Calculated properties

gamma-CuBr in No. 216 (biaxially strained by -1% in the (111) plane) was studied in r2SCAN, where its electron effective mass m* equals 0.19 m0. In the lab, unstrained CuBr (cubic (Td), F-43m) shows an electron mass of 0.25 m_e (single crystal).
Within PBEsol, MoZr2Ti2C5 in No. 160 (biaxially strained by -1.5% in the (0001) plane) is found to have a strain perpendicular to the (0001) plane of 0.953 %.
InGaAlSb3 in P3m1 (+0.5% biaxial strain in the (0001) plane) was studied in PET-OMat-S (machine-learned potential), where its volume per atom equals 32.5 Å^3/atom.
In2PAs in R3m (-1.5% biaxial strain in the (0001) plane) was studied in PET-OMat-S (machine-learned potential), where its E(ε) − E(0) equals 4.441 meV/atom and its direction-averaged in-plane stress σip (positive for tension) equals -1.762 GPa.